When the (11-20) surface of Co2NiSi6 (P-3m1) (7.5 Å film) is calculated with DFT (PBEsol), the DOS near EF (about ±0.2 eV) is 0.515 states/eV per atom.

When trigonal S2Ti (P-3m1) is calculated with PBE+D3(BJ), the DOS near EF (about ±0.2 eV) is 0.180 states/eV per atom and the avg. Fermi velocity vF is 3.353 10⁵ m/s.

When the (111) surface plane of AuCu3-type MgPd3 (thickness t = 6.8 Å) is calculated with DFT (PBEsol), the DOS near EF (about ±0.2 eV) is 1.121 states/eV per atom.

When a (110)-oriented slab of AlLi (~11 Å thick, outermost Li replaced by Cd) is calculated with DFT (PBEsol) (remark: doubtful), the DOS near EF (about ±0.2 eV) is 0.334 states/eV per atom.

When alpha-Zr (P63/mmc) is calculated with DFT (PBE), the DOS near EF (about ±0.2 eV) is 1.019 states/eV per atom and the avg. Fermi velocity vF is 3.305 10⁵ m/s.

We ran DFT (PBEsol) on the (110) surface plane of cubic AsLiRh2 (Fm-3m) (thickness t = 8.3 Å) and found that its DOS near EF (about ±0.2 eV) is 0.527 states/eV per atom.

When a (001)-oriented slab of Si2W (with a thickness of about 8 Å) is calculated with DFT (PBEsol), the DOS near EF (about ±0.2 eV) is 0.612 states/eV per atom.

When the (11-20) surface plane of rhombohedral CoCu (R-3m) (thickness t = 7.4 Å) is calculated with AM05, the DOS near EF (about ±0.2 eV) is 1.089 states/eV per atom, the spin polarisation near the Fermi level is -68.97 % and the largest on-site spin moment is 1.804 μB.

We ran SCAN on the (0001) surface plane of hexagonal Ge (P63/mmc) (thickness t = 12.0 Å) (remark: doubtful) and found that its DOS near EF (about ±0.2 eV) is 0.448 states/eV per atom.

We ran PBE+D3(BJ) on a freestanding sheet of monoclinic S2Se2VZr (Pm) (1 ML) and found that its DOS near EF (about ±0.2 eV) is 0.490 states/eV per atom, its spin polarisation near the Fermi level is 79.77 % and its largest on-site spin moment is 1.126 μB.

We ran rev-vdW-DF2 on monoclinic HfTe4V (P2/m) and found that its DOS near EF (about ±0.2 eV) is 0.548 states/eV per atom, its spin polarisation near the Fermi level is 62.67 % and its largest on-site spin moment is 1.439 μB.

We ran DFT (PBEsol) on orthorhombic Mo4W (Fmmm) and found that its DOS near EF (about ±0.2 eV) is 0.591 states/eV per atom.